First-principles data

SrRh2B2N (space group No. 139)
functional: DFT (r2SCAN)
absolute value of eQV_zz/h at the nitrogen nucleus: 0.408 MHz
highest nuclear quadrupole resonance frequency of nitrogen: 0.306 MHz

Rb4KNp3O12 (space group No. 139)
functional: r2SCAN+U
absolute value of eQV_zz/h at the potassium nucleus: 0.221 MHz
highest nuclear quadrupole resonance frequency of potassium: 0.111 MHz

KSrRhO3 (space group No. 12)
functional: DFT (r2SCAN)
absolute value of eQV_zz/h at the strontium nucleus: 15.1 MHz
highest nuclear quadrupole resonance frequency of strontium: 2.49 MHz
electric field gradient V_zz at Rh: -3.59 ×10²¹ V/m²
η of the EFG at Rh: 0.44

NaCaMnO4 (space group Cmcm)
functional: r2SCAN+U
absolute value of eQV_zz/h at the calcium nucleus: 1.40 MHz
highest nuclear quadrupole resonance frequency of calcium: 0.299 MHz
electric field gradient V_zz at Mn: 0.71 ×10²¹ V/m²
η of the EFG at Mn: 0.91
absolute value of eQV_zz/h at the manganese nucleus: 5.70 MHz
highest nuclear quadrupole resonance frequency of manganese: 1.53 MHz

Ca2LaZn (space group No. 139)
functional: DFT (r2SCAN)
absolute value of eQV_zz/h at the zinc nucleus: 2.05 MHz
highest nuclear quadrupole resonance frequency of zinc: 0.616 MHz

TaNi7As2 (space group I4/mmm)
functional: DFT (r2SCAN)
absolute value of eQV_zz/h at the arsenic nucleus: 21.0 MHz
highest nuclear quadrupole resonance frequency of arsenic: 10.5 MHz

ScZr2Ni3 (space group No. 123)
functional: DFT (r2SCAN)
absolute value of eQV_zz/h at the zirconium nucleus: 1.31 MHz
highest nuclear quadrupole resonance frequency of zirconium: 0.393 MHz

NaLi2MnH6 (space group R3)
functional: DFT (r2SCAN)
absolute value of eQV_zz/h at the manganese nucleus: 93.7 MHz
highest nuclear quadrupole resonance frequency of manganese: 27.7 MHz